First-principles data

HISS predicts that a (100) slab of MgPd2 (Pnma) (10.9 Å thick film) (remark: doubtful: it includes the strain energy of another functional's geometry) has a surface energy of 1.41 J/m².
TM predicts that a (001) slab of MoAl4 (I4/m) (10.5 Å thick film) (remark: doubtful: it includes the strain energy of another functional's geometry) has a surface energy of 2.14 J/m².
GGA-PBEsol predicts that the (110) surface of Sc3GaO (Cmcm) (6.4 Å film) has a surface energy of 1.57 J/m².
r²SCAN predicts that the (110) surface of Au4GeBi2 (P21/m) (9.0 Å film) (remark: doubtful: it includes the strain energy of another functional's geometry) has a surface energy of 0.35 J/m².
DFT-LDA predicts that the (11-20) surface of Pb3Sn2S2Se3 (R3m) (6.3 Å film) (remark: doubtful: it includes the strain energy of another functional's geometry) has a surface energy of 0.51 J/m².
AM05 gives a (010) slab of Au3InSbBi (P21/m) (6.1 Å thick film) (remark: doubtful: it includes the strain energy of another functional's geometry) a surface energy of 0.75 J/m².
MACE-MPA-0 (machine-learned potential) gives a (11-20) slab of La2PtAl (R3m) (6.8 Å thick film) a surface energy of 0.86 J/m².
HSE predicts that a (11-20) slab of Co6PdNi (P3m1) (3.8 Å thick film) (remark: doubtful: it includes the strain energy of another functional's geometry) has a surface energy of 1.49 J/m².
MS-PBEl predicts that the (001) surface of YbAu3 (Pmmn) (5.2 Å film) (remark: doubtful: it includes the strain energy of another functional's geometry) has a surface energy of 0.63 J/m².
SevenNet-0 (machine-learned potential) gives a (0001) slab of TaIr3 (R-3m) (11.1 Å thick film) a surface energy of 1.87 J/m².
HSE predicts that the (110) surface of Sc6Se5 (C2/m) (10.8 Å film) (remark: doubtful: it includes the strain energy of another functional's geometry) has a surface energy of 0.93 J/m².
vdW-DF2 predicts that a (100) slab of CeCuOS (P4/nmm) (3.8 Å thick film) (remark: doubtful: it includes the strain energy of another functional's geometry) has a surface energy of 0.69 J/m².
PET-OMAD-S (machine-learned potential) gives the (101) surface of Zr5Ga3 (I4/mcm) (7.2 Å film) a surface energy of 1.71 J/m².
SevenNet-l3i5 (machine-learned potential) gives a (010) slab of Hf2TaMoSi2 (Pmc21) (16.5 Å thick film) a surface energy of 2.15 J/m².
DFT-LDA gives the (111) surface of Cs2CeCl6 (Fm-3m) (18.3 Å film) (remark: doubtful: it includes the strain energy of another functional's geometry) a surface energy of 0.08 J/m².
BLYP predicts that a (100) slab of La2Ir2Ni (Immm) (8.5 Å thick film) has a surface energy of 1.17 J/m².
MACE-MPA-0 (machine-learned potential) gives the (11-20) surface of BaLaPd2P2 (P-3m1) (10.5 Å film) a surface energy of 1.01 J/m².
GGA-PBEsol gives a (010) slab of Mg8Au3Bi2 (Cmmm) (14.6 Å thick film) a surface energy of 0.62 J/m².
SG4 predicts that a (110) slab of MgRuIrSn (F-43m) (4.4 Å thick film) (remark: doubtful: it includes the strain energy of another functional's geometry) has a surface energy of 1.80 J/m².
r²SCAN predicts that a (100) slab of W4Cr5 (I4/mmm) (8.9 Å thick film) has a surface energy of 3.76 J/m².
PET-OMAD-S (machine-learned potential) predicts that a (010) slab of Hf3ZrC2N2 (C2/m) (6.5 Å thick film) has a surface energy of 3.21 J/m².
PET-OMat-S (machine-learned potential) predicts that a (11-20) slab of HgSnBi2 (R-3m) (4.4 Å thick film) has a surface energy of 0.18 J/m².
HSE12s gives the (110) surface of Sr4Mg5La (P4/mmm) (11.5 Å film) (remark: doubtful: it includes the strain energy of another functional's geometry) a surface energy of 0.53 J/m².
MACE-MPA-0 (machine-learned potential) predicts that a (100) slab of Fe3Pt (I4/mmm) (5.5 Å thick film) has a surface energy of 2.14 J/m².